Calculated properties

HISS run on Cs₂ThI₆ [#164], (0001) surface, 13.7 Å thin film (remark: doubtful: it includes the strain energy of another functional's geometry) finished: surface energy σ = 0.02 J/m2
HSE06 run on CrB-type manganese monoboride, (001) surface, 8.8 Å thin film (remark: doubtful: it includes the strain energy of another functional's geometry) finished: surface energy σ = 2.50 J/m2